Simulation summary

We ran DFT-r2SCAN on an O atom (bonded to 1 In, 2 Ga and 1 Zn; 3.53 Å from the defect) at an O vacancy holding one H (charge -1; as H on metal; the missing O was bonded to 3 In and 1 Ga; nearest metals In at 1.6 Å, In at 1.8 Å, In at 2.2 Å, Zn at 3.5 Å and Ga at 3.6 Å) in InGaZnO4 (amorphous) (remark: such values missed their lab check; a learned potential made the glass; metals trap two of the electrons, and in HSE06 such forms are almost never as stable as charge +1) and found that its quadrupole coupling C_Q of ¹⁷O is -2.40 MHz and its field-gradient asymmetry η is 0.77.